## ordered Pb₂SnSe₂.₅Te₀.₅ (P3m1)
optB88-vdW results
mean atomic volume: 31 Å^3/atom

## ordered In₀.₄Ga₀.₆P₀.₈As₀.₂ (R3m)
DFT (r2SCAN) results
mean atomic volume: 23 Å^3/atom

## CoNiV₂P₄ (P3̄m1)
DFT (r2SCAN) results
mean atomic volume: 13 Å^3/atom

## silicon chloride trifluoride (Cmc2₁), under 4 GPa pressure
rVV10 results
mean atomic volume: 15 Å^3/atom

## W₃VCrN₅ (R3m), under 1.5 GPa pressure
PET-OMat-S (machine-learned potential) results
remark: not the ground state
mean atomic volume: 10 Å^3/atom

## Zr₈OsRu (P1̄), [001] axis strained uniaxially by -0.8%
PET-OMat-S (machine-learned potential) results
mean atomic volume: 21 Å^3/atom

## SnGe3 (I-42d)
DFT-PBEsol results
mean atomic volume: 26 Å^3/atom

## Na6CdS4 (P63mc)
PET-OMat-S (machine-learned potential) results
mean atomic volume: 23 Å^3/atom

## ordered BeAg₂Si₀.₅Ge₀.₅S₄ (Amm2)
PET-MAD-S 1.6 (machine-learned potential) results
mean atomic volume: 19 Å^3/atom

## ZrCuAl (P-62m)
DFT-PBEsol results
mean atomic volume: 16 Å^3/atom

## CoCr₂Se₄ (C2/m)
DFT-PBEsol results
mean atomic volume: 17 Å^3/atom

## Fe₃Pt₈ (C2/m)
DFT (r2SCAN) results
mean atomic volume: 15 Å^3/atom